Simulation summary

When diffusion of the interstitial C along the coincidence interface of Al-terminated θ-CuAl2(001) with TiN(001) (1:4 coincidence cell, rotation angle 0°, TiN strained by 0.3% and 0.3%) is calculated with r2SCAN (remark: this method missed its lab check; an idealized interface), the energy of the defect at the boundary minus that of the same defect in bulk CuAl₂ is 0.11 eV.